When Ca₂Au₆Al₃ (space group R3̄c, no. 167) is calculated with r²SCAN, the volume-normalised absorption cross-section of a small spherical particle in water over 400–700 nm is 22 μm²/μm³ and the volume-normalised absorption cross-section of a small spherical particle in water over 700–1350 nm is 4.4 μm²/μm³.
When EuCr₂B₆ (space group Immm, no. 71) is calculated with r²SCAN, the volume per atom is 9.3 Å3/atom.
When La₂FeGeO₆ (space group P1̄, no. 2) is calculated with r2SCAN+U, the Bader volume averaged over La sites is 17.6 Å^3, the Bader volume averaged over Fe sites is 8.8 Å^3, the Bader volume averaged over Ge sites is 5.9 Å^3 and the Bader volume averaged over O sites is 11.9 Å^3.
We ran HSE on AgNbTeO₆ (space group P3̄1c, no. 163) and found that its calculated smallest direct gap is 2.18 eV, its calculated energy gap including spin-orbit interaction is 1.99 eV and its calculated minimum direct band gap with spin-orbit coupling is 2.14 eV.